Calculated properties

According to harmonic transition-state theory on r2SCAN+rVV10//rev-vdW-DF2, N2O* → NO* + N* on Ir(111) precovered with 7.8 CO/nm² (slab area 1.03 × 10⁻¹⁴ cm² per cell) (remark: the same calculation in rev-vdW-DF2 missed its lab check on clean surfaces' barriers; the layer rearranges into a higher form than its reference, and a lower one may exist; the barrier may be too high, as the path starts above the reactants' lowest state) has a log10(kf/s⁻¹) at 200 °C of 6.2, a log10(kf/s⁻¹) at 300 °C of 7.5 and a log10(kf/s⁻¹) at 400 °C of 8.3. According to harmonic transition-state theory on optB88-vdW//rev-vdW-DF2, the reaction SiH3N(CH3)2* → N(CH3)2* + SiH3* on Si-terminated C54-TiSi2(111) precovered with 3.7 N(CH3)2 per nm² (slab area 1.36 × 10⁻¹⁴ cm² per cell) (remark: the same calculation in rev-vdW-DF2 missed its lab check on clean surfaces' barriers; an adsorbed state may be short-lived; it may split as it lands; the layer rearranges into a higher form than its reference, and a lower one may exist; the barrier may be far too high, as the top wasn't joined to the reactant; no saddle, as the path falls straight to the products; may be too fast, as any rise to the separated fragments isn't counted) has a log10(kf/s⁻¹) at 200 °C of -1.9, a log10(kf/s⁻¹) at 300 °C of 0.1 and a log10(kf/s⁻¹) at 400 °C of 1.5. According to harmonic transition-state theory on optB88-vdW//rev-vdW-DF2, (CH3)2NNH2(a) → CH3N(CH2)NH2(a) + H(a) on the Ni(111) facet (remark: the same calculation in rev-vdW-DF2 missed its lab check on barriers) has a log10(kf/s⁻¹) at 200 °C of 5.7, a log10(kf/s⁻¹) at 300 °C of 7.0, a log10(kf/s⁻¹) at 400 °C of 8.0, a base-10 logarithm of the per-site reverse rate constant in s⁻¹ at 300 °C and unit coverages of 6.4 and a log10 of the reactive uptake coefficient per gas-surface collision at T = 300 °C of 0.0. At the harmonic transition-state theory on rev-vdW-DF2 level, Si2Cl6* → 2 SiCl3* on Si-terminated Mo3Si(110) with 3.0 CO/nm² preadsorbed (slab area 1.35 × 10⁻¹⁴ cm² per cell) (remark: this method missed its lab check on clean surfaces' barriers; DFT didn't follow the whole path; may be too fast, as any rise to the separated fragments isn't counted) shows a log10(kf/s⁻¹) at 200 °C of 6.9, a log10(kf/s⁻¹) at 300 °C of 7.9 and a log10(kf/s⁻¹) at 400 °C of 8.5. According to harmonic transition-state theory on r2SCAN+rVV10//rev-vdW-DF2, the reaction Ta((CH3)3CN)(HN(CH3)2)(NH)* → Ta((CH3)3CN)(NH)* + HN(CH3)2* on N-terminated ε-TaN(10-11) (remark: the same calculation in rev-vdW-DF2 missed its lab check on barriers; the saddle is mainly another motion than the bond's breaking) has a log10(kf/s⁻¹) at 200 °C of -1.9, a log10(kf/s⁻¹) at 300 °C of 0.8, a log10(kf/s⁻¹) at 400 °C of 2.8 and a base-10 logarithm of the per-site reverse rate constant in s⁻¹ at 300 °C and unit coverages of 1.4. At the harmonic transition-state theory on rev-vdW-DF2 level, the reaction CNH2* → NH2* + C* on Al-terminated D023-ZrAl3(110) (remark: this method missed its lab check on barriers) shows a log10(kf/s⁻¹) at 200 °C of 6.7, a log10(kf/s⁻¹) at 300 °C of 7.8, a log10(kf/s⁻¹) at 400 °C of 8.6 and a base-10 logarithm of the per-site reverse rate constant in s⁻¹ at 300 °C and unit coverages of -2.8. At the harmonic transition-state theory on optB88-vdW//rev-vdW-DF2 level, the reaction Al(CH3)3* → Al(CH3)2* + CH3* on Al/Co-terminated CoAl(110) precovered with 3.3 CH2CHCH2 per nm² (0.91 nm² cell) (remark: the same calculation in rev-vdW-DF2 missed its lab check on clean surfaces' barriers; only an estimate, as no saddle converged; DFT didn't follow the whole path) shows a log10(kf/s⁻¹) at 200 °C of 6.4, a log10(kf/s⁻¹) at 300 °C of 7.4, a log10(kf/s⁻¹) at 400 °C of 8.1, a base-10 logarithm of the per-site reverse rate constant in s⁻¹ at 300 °C and unit coverages of -2.4 and a log10 of the reactive sticking coefficient at 300 °C, neglecting site blocking by the layer of -5.3. According to harmonic transition-state theory on rev-vdW-DF2, the reaction Cu(acac)* → Cu* + acac* on Al/Cu-terminated θ-CuAl2(101) (acac: acetylacetonate) (remark: this method missed its lab check on barriers; the surface itself rearranges; no saddle, as the path falls straight to the products) has a log10(kf/s⁻¹) at 200 °C of 13.0, a log10(kf/s⁻¹) at 300 °C of 13.0, a log10(kf/s⁻¹) at 400 °C of 12.9 and a base-10 logarithm of the per-site reverse rate constant in s⁻¹ at 300 °C and unit coverages of 11.1. At the harmonic transition-state theory on rev-vdW-DF2 level, the reaction HfHCpCl* → HfHCl* + (Cp)* on Hf/N-terminated HfN(100) (remark: this method missed its lab check on barriers; close to its periodic image, so may depend on the cell's size; a much lower path may exist; DFT didn't follow the whole path) shows a log10(kf/s⁻¹) at 200 °C of -3.0, a log10(kf/s⁻¹) at 300 °C of -0.2, a log10(kf/s⁻¹) at 400 °C of 1.8 and a base-10 logarithm of the per-site reverse rate constant in s⁻¹ at 300 °C and unit coverages of 6.5. At the harmonic transition-state theory on rev-vdW-DF2 level, the reaction Ru(cymene)(tmm)* → Ru(cymene)* + tmm* on Ru(0001) precovered with 10.1 H per nm² (1.59 nm² cell, cymene: p-cymene, tmm: trimethylenemethane) (remark: this method missed its lab check on clean surfaces' barriers; the search may have missed a lower arrangement of the layer; the path may rise further; only an estimate, as no saddle converged; may be too fast, as any rise to the separated fragments isn't counted) shows a log10(kf/s⁻¹) at 200 °C of 10.3, a log10(kf/s⁻¹) at 300 °C of 10.8 and a log10(kf/s⁻¹) at 400 °C of 11.1. According to harmonic transition-state theory on rev-vdW-DF2, the reaction Hf(Cp)* → Hf* + (Cp)* on Si-terminated HfSi(210) (axes b < c < a) (remark: this method missed its lab check on barriers; a much lower path may exist) has a log10(kf/s⁻¹) at 200 °C of -8.5, a log10(kf/s⁻¹) at 300 °C of -4.7, a log10(kf/s⁻¹) at 400 °C of -2.1 and a base-10 logarithm of the per-site reverse rate constant in s⁻¹ at 300 °C and unit coverages of 8.5. At the harmonic transition-state theory on rev-vdW-DF2 level, SiCl3I* → SiCl3* + I* on Si/Ti-terminated Ti5Si3(0001) (remark: this method missed its lab check on barriers; the program warned about an electronic state; it probably has a faster way to split) shows a log10(kf/s⁻¹) at 200 °C of 9.7, a log10(kf/s⁻¹) at 300 °C of 10.2, a log10(kf/s⁻¹) at 400 °C of 10.6, a base-10 logarithm of the per-site reverse rate constant in s⁻¹ at 300 °C and unit coverages of -10.9 and a log10 of the reactive uptake coefficient per gas-surface collision at T = 300 °C of 0.0.